Relaxed structures from a DFT study of the gas-phase insertion Ti(CH3)2Cp2 + SiH2 → Ti(SiH2CH3)(CH3)Cp2

They can include metastable forms and fragments. Learned potentials proposed many of the starting structures.

A free molecule (12 C, 18 H, 1 Si and 1 Ti atoms, singlet), relaxed in ωB97X-D3(BJ):
32
pbc="F F F"
Ti 0.168 0.294 -0.407
C -1.942 0.094 -0.551
H -1.995 0.934 -1.287
H -2.573 0.383 0.299
H -2.385 -0.784 -1.041
C -1.576 -1.452 2.474
H -2.551 -1.068 2.137
H -1.75 -2.423 2.964
H -1.183 -0.764 3.238
Si -0.392 -1.692 1.02
H 0.837 -2.323 1.622
H -0.998 -2.789 0.199
C 1.75 1.37 0.911
H 2.791 1.056 0.885
C 1.158 2.367 0.092
H 1.662 2.952 -0.675
C -0.201 2.485 0.469
H -0.939 3.139 0.004
C -0.454 1.563 1.505
H -1.411 1.394 1.992
C 0.752 0.862 1.785
H 0.91 0.141 2.585
C 0.035 -1.217 -2.218
H -0.869 -1.799 -2.382
C 1.119 -1.598 -1.381
H 1.24 -2.559 -0.884
C 2.081 -0.554 -1.43
H 3.036 -0.546 -0.908
C 1.589 0.464 -2.286
H 2.093 1.397 -2.531
C 0.327 0.048 -2.773
H -0.327 0.626 -3.428

The reactants' complex (12 C, 18 H, 1 Si and 1 Ti atoms, singlet), relaxed in ωB97X-D3(BJ):
32
pbc="F F F"
Ti -0.019 0.306 -0.226
C -1.159 -1.107 0.984
H -1.845 -1.642 0.321
H -1.666 -0.55 1.777
H -0.245 -1.663 1.292
C -1.824 1.307 -0.78
H -2.497 0.62 -1.314
H -1.638 2.174 -1.437
H -2.344 1.672 0.119
C -0.065 1.582 1.795
H -0.968 1.593 2.403
C 1.001 0.654 1.906
H 1.059 -0.171 2.617
C 1.949 0.963 0.907
H 2.887 0.439 0.734
C 1.466 2.079 0.172
H 1.973 2.575 -0.654
C 0.229 2.47 0.738
H -0.395 3.296 0.403
C 1.396 0.107 -2.099
H 2.15 0.864 -2.309
C 1.577 -1.054 -1.299
H 2.489 -1.348 -0.785
C 0.368 -1.786 -1.318
H 0.182 -2.722 -0.791
C -0.563 -1.071 -2.104
H -1.601 -1.353 -2.275
C 0.073 0.095 -2.593
H -0.386 0.858 -3.22
Si -1.228 -2.98 2.392
H -0.315 -3.758 1.44
H -0.041 -2.449 3.203

The reactants' complex (12 C, 18 H, 1 Si and 1 Ti atoms, singlet), relaxed in ωB97X-D3(BJ):
32
pbc="F F F"
Ti -0.059 0.29 -0.24
C -1.006 -1.178 1.069
H -1.667 -1.806 0.467
H -0.03 -1.633 1.351
H -1.528 -0.634 1.862
C -1.972 1.12 -0.711
H -1.901 1.95 -1.434
H -2.458 1.506 0.197
H -2.622 0.346 -1.149
C 1.837 0.958 0.984
H 2.741 0.353 0.978
C 1.519 2.01 0.082
H 2.138 2.353 -0.744
C 0.265 2.541 0.457
H -0.27 3.344 -0.049
C -0.19 1.825 1.59
H -1.141 1.972 2.1
C 0.785 0.859 1.924
H 0.727 0.139 2.74
C -0.491 -1.389 -1.885
H -1.418 -1.96 -1.841
C -0.307 -0.165 -2.563
H -1.058 0.361 -3.149
C 1.018 0.27 -2.324
H 1.471 1.176 -2.722
C 1.661 -0.709 -1.519
H 2.693 -0.678 -1.176
C 0.726 -1.729 -1.243
H 0.898 -2.609 -0.622
Si -0.826 -2.971 2.57
H 0.277 -2.241 3.343
H 0.187 -3.671 1.657
